DFT results

Q: What does r²SCAN give for LiIr3 [Imm2] (remark: not checked against measurements)?
A: The squared Drude plasma frequency (ħω_p)² along a is 61.5 eV², the squared Drude plasma frequency (ħω_p)² along b is 23.3 eV² and the squared Drude plasma frequency (ħω_p)² along c is 32.7 eV².

Task: estimate the r2SCAN+SOC result for HfAu3 [Pmmn] (with the a axis shorter than b) (remark: not checked against measurements).
Answer: squared Drude plasma frequency (ħω_p)² along a 19.6 eV², squared Drude plasma frequency (ħω_p)² along b 30.7 eV² and squared Drude plasma frequency (ħω_p)² along c 12.7 eV²

Q: What does PBEsol give for Lu2Ni2Al [Immm, #71] (remark: not checked against measurements)?
A: The squared Drude plasma frequency (ħω_p)² along a is 29.5 eV², the squared Drude plasma frequency (ħω_p)² along b is 8.11 eV² and the squared Drude plasma frequency (ħω_p)² along c is 15.6 eV².